Computed values

hybrid DFT (HSE06) predicts that a SnAg₂TeSe₂(110) slab [Cmc2₁] (AgSnTeSe-terminated, with Ag beneath, from the bulk band edges) has an ionisation energy of 5.59 eV.
DFT (r2SCAN) gives a double perovskite ScCa₂SbO₆(010) slab (terminated by 2 O, with Ca beneath, from the bulk band edges) an ionisation energy of 7.10 eV.
hybrid DFT (HSE06) gives the (10-11) surface of Sr2Ca(PO4)2 [R-3m] (ending in half a plane of Ca over Sr, from the bulk band edges) an ionisation energy of 6.02 eV.
hybrid DFT (HSE06) gives the (10-17) surface of As2Te2S [R-3m] (ending in Te over As, from the bulk band edges) an ionisation energy of 5.34 eV.
DFT (r2SCAN) predicts that a BaVO₆P(102̄) slab [P2₁/c] (O-terminated, with O beneath, from the bulk band edges) has an ionisation energy of 7.21 eV.
hybrid DFT (HSE06) predicts that a ZnBaOS(100) slab [Cmcm] (ZnBaOS-terminated, with ZnBaOS beneath, from the bulk band edges) has an ionisation energy of 4.96 eV.
hybrid DFT (HSE06) predicts that a HfPtBa₂O₆(100) slab [Fm3̄m] (Ba₂O₂-terminated, with PtHfO₄ beneath, from the bulk band edges) has an ionisation energy of 3.75 eV.
hybrid DFT (HSE06) predicts that a SnPtS(010) slab [Pca2₁] (S-terminated, with Pt beneath, from the bulk band edges) has an ionisation energy of 6.05 eV.
r²SCAN+U predicts that the (001) surface of Ba2MnTaO6 [I4/mmm] (ending in O over 2 Ba, from the bulk band edges) has an ionisation energy of 3.17 eV.
hybrid DFT (HSE06) gives a VAlSbO₆(100) slab [P4₂nm] (terminated by 3 O, with AlVSb beneath, from the bulk band edges) an ionisation energy of 8.64 eV.
hybrid DFT (HSE06) predicts that a GaIn₂As₃(100) slab [I4̄m2] (GaIn2As3-terminated, with GaIn2As3 beneath, from the bulk band edges) has an ionisation energy of 5.18 eV.
r²SCAN+U gives the (11-1) surface of Ag2CuFeF7 [C2/c] (ending in 2 F over F, from the bulk band edges) an ionisation energy of 6.65 eV.
hybrid DFT (HSE06) gives the (-111) surface of NdCuW2O8 [P-1] (ending in O over O, from the bulk band edges) (remark: 4f levels left out) an ionisation energy of 6.58 eV.
r²SCAN+U predicts that a MoBaO₃(001) slab [Cm] (terminated by 3 O, with Ba beneath, from the bulk band edges) has an ionisation energy of 3.77 eV.
r²SCAN+U predicts that a NiGd₂O₄(103) slab [I4/mmm] (terminated by a half layer of O, with O and Gd beneath, from the bulk band edges) has an ionisation energy of 4.48 eV.
DFT (r2SCAN) gives the (001) surface of LiGeTaO5 [C2/c] (ending in half a plane of LiGeO over O, from the bulk band edges) an ionisation energy of 7.75 eV.
DFT (r2SCAN) predicts that a La₃NS₃(001) slab [Pnma] (terminated by a half layer of S, with S beneath, from the bulk band edges) has an ionisation energy of 5.57 eV.
hybrid DFT (HSE06) predicts that a (100) slab of lecontite (NH₄NaSO₄·2H₂O) (terminated by O (out of NaO), with a half layer of H, Na (out of NaO), O, NH₃SO, H₂O₃, 2 H, 2 H, H₂O₃, NH₃SO, O, NaO, 2 H, NaO and O beneath, from the bulk band edges) has an ionisation energy of 7.73 eV.
r²SCAN+rVV10 predicts that a Ge₄SeS₃(001) slab [P1̄] (terminated by 2 Ge, with 2 S beneath, from the bulk band edges) has an ionisation energy of 4.93 eV.
hybrid DFT (HSE06) gives a V₂HfSrO₈(001) slab [C2/m] (terminated by a half layer of Sr, with O beneath, from the bulk band edges) an ionisation energy of 6.46 eV.
hybrid DFT (HSE06) gives a marcasite-type FeP₂(110) slab [Pnnm] (P-terminated, with P and 2 Fe beneath, from the bulk band edges) an ionisation energy of 6.40 eV.
DFT (r2SCAN) gives the (001) surface of CaZnO2 [Pnma] (ending in O over Zn, from the bulk band edges) an ionisation energy of 7.06 eV.
DFT (r2SCAN) predicts that an IrSr₂O₅(001) slab [Pnma] (SrO-terminated, with 2 O beneath, from the bulk band edges) has an ionisation energy of 3.77 eV.
hybrid DFT (HSE06) gives a V₂O₃(110) slab [Iba2] (O-terminated, with VO beneath, from the bulk band edges) an ionisation energy of 5.08 eV.
DFT (r2SCAN) gives a monoclinic LaSc₃B₄O₁₂(102̄) slab [C2/c] (terminated by a half layer of B₄O₁₂, with LaSc₃ beneath, from the bulk band edges) an ionisation energy of 7.57 eV.
hybrid DFT (HSE06) gives an ErBa₂Cl₇(010) slab [P2₁/c] (Cl-terminated, with Er beneath, from the bulk band edges) (remark: 4f levels left out) an ionisation energy of 8.44 eV.
hybrid DFT (HSE06) predicts that an AlNaK₂P₂(101) slab [Ibam] (P-terminated, with K₂NaAl beneath, from the bulk band edges) has an ionisation energy of 3.71 eV.
DFT (r2SCAN) predicts that a FePS(010) slab [P2₁/c] (PS-terminated, with 2 Fe beneath, from the bulk band edges) has an ionisation energy of 5.48 eV.
hybrid DFT (HSE06) gives a ZrBa₆S₈(210) slab [Fm3̄m] (S-terminated, with Ba₄S₂ beneath, from the bulk band edges) an ionisation energy of 4.87 eV.
DFT (r2SCAN) predicts that a Bi₃AgO₆(110) slab [P2/m] (O-terminated, with O and O beneath, from the bulk band edges) has an ionisation energy of 5.75 eV.
hybrid DFT (HSE06) predicts that a CaLiSb(001) slab [Pnma] (Li-terminated, with Sb beneath, from the bulk band edges) has an ionisation energy of 2.86 eV.
hybrid DFT (HSE06) gives a CuBaF₄(110) slab [Cmc2₁] (F-terminated, with Ba beneath, from the bulk band edges) an ionisation energy of 6.55 eV.